Simulation summary

With SCAN+rVV10, we obtain for Cu4 F4 O1 S1 Se2 Sr4 [I4mm] (remark: doubtful: it includes the strain energy of another functional's geometry) a mixing energy relative to Sr<sub>2</sub>Cu<sub>2</sub>SSeF<sub>2</sub> and Sr<sub>2</sub>Cu<sub>2</sub>OSeF<sub>2</sub> in the P4mm structure of 3.820 meV/atom.